Simulation summary

gallium on the arsenic site near the interface of Al<sub>2</sub>O<sub>3</sub> on cation-terminated In<sub>0.5</sub>Ga<sub>0.5</sub>As(001), IF 1, upper cation-terminated (001) In<sub>0.5</sub>Ga<sub>0.5</sub>As face against Al<sub>2</sub>O<sub>3</sub>, depth 2.6 Å in In<sub>0.5</sub>Ga<sub>0.5</sub>As, NN: 2 Ga, 2 In by HSE06 (remark: one site in one model; includes a wider rearrangement of the stack; not converged with the cell's size; its depth differs with its charge; this method missed its lab check) => transition level above valence band of In0.5Ga0.5As (+2/0) 0.26 eV, transition level below conduction band of In0.5Ga0.5As (+2/0) 0.26 eV, transition level above valence band of amorphous Al2O3 (+2/0) 2.64 eV, transition level below conduction band of amorphous Al2O3 (+2/0) 2.80 eV